First-principles data

Compound; Symmetry; System; Method; Remark; Result
UReB4; Cmmm; (010) surface, 4.6 Å film; r²SCAN; -; electronic DOS in a window of about ±0.2 eV centered on the Fermi energy 0.665 states/eV per atom
intermetallic AuAgIn; P4/nmm; (001) slab, 8.7 Å thick film; BEEF-vdW; -; electronic DOS in a window of about ±0.2 eV centered on the Fermi energy 0.327 states/eV per atom
TiPdNiAu; I-4m2; (100) surface, 11.5 Å film; MS-B86bl; -; electronic DOS in a window of about ±0.2 eV centered on the Fermi energy 0.645 states/eV per atom
tantalum molybdenum selenide TaMoSe₄; Pm; -; rVV10; -; "electronic DOS in a window of about ±0.2 eV centered on the Fermi energy 0.592 states/eV per atom; Voigt–Reuss–Hill shear modulus 28.75 GPa; isotropic Young's modulus in the Voigt–Reuss–Hill (VRH) scheme 72.14 GPa; Poisson's ratio (Hill) 0.255"
lanthanum zinc silicide LaZnSi; I4₁md; (110) slab, 6.0 Å thick film; GGA-PBEsol; -; electronic DOS in a window of about ±0.2 eV centered on the Fermi energy 0.656 states/eV per atom
intermetallic W₂RuPt; I4/mmm; -; BEEF-vdW; -; "electronic DOS in a window of about ±0.2 eV centered on the Fermi energy 0.466 states/eV per atom; avg. Fermi velocity vF 6.726 10⁵ m/s"
ScPtSn; P63mc; -; GGA-PBEsol; -; electronic DOS in a window of about ±0.2 eV centered on the Fermi energy 0.717 states/eV per atom
intermetallic CaCu₂Al; R3̄m; (112̄0) slab, 12.6 Å thick film; vdW-DF-C09; -; electronic DOS in a window of about ±0.2 eV centered on the Fermi energy 0.567 states/eV per atom
gold tin antimonide AuSnSb₂; I4̄2d; (110) slab, 4.5 Å thick film; r²SCAN+D3(BJ); -; electronic DOS in a window of about ±0.2 eV centered on the Fermi energy 0.626 states/eV per atom
Ca5Ga; P4/mmm; (110) surface, 10.6 Å film; HSE; -; electronic DOS in a window of about ±0.2 eV centered on the Fermi energy 0.556 states/eV per atom
intermetallic Ag₂Cu₃; P4/mmm; -; HISS; -; electronic DOS in a window of about ±0.2 eV centered on the Fermi energy 0.224 states/eV per atom
magnesium yttrium nickel silicide MgYNi₂Si₂; P3̄m1; (112̄0) slab, 4.0 Å thick film; r²SCAN; -; electronic DOS in a window of about ±0.2 eV centered on the Fermi energy 0.703 states/eV per atom
intermetallic Zr₂PdZn₂; P4/mbm; (100) slab, 10.0 Å thick film; vdW-DF-C09; -; electronic DOS in a window of about ±0.2 eV centered on the Fermi energy 0.788 states/eV per atom
ordered Ba₀.₅Sr₀.₅ZnSi₀.₅Sn₀.₅; P3m1; (112̄0) slab, 6.7 Å thick film; r²SCAN+SOC; -; electronic DOS in a window of about ±0.2 eV centered on the Fermi energy 0.416 states/eV per atom
intermetallic Zr₂CoGa₃; -; (101̄0) thin film, around 9 Å in thickness, indices relative to the ordered structure's axes, outermost Ga exchanged for Sn; GGA-PBEsol; -; electronic DOS in a window of about ±0.2 eV centered on the Fermi energy 0.941 states/eV per atom
Ti3FeRh2; P4/mmm; (110) surface, 4.1 Å film; r²SCAN; doubtful; electronic DOS in a window of about ±0.2 eV centered on the Fermi energy 0.745 states/eV per atom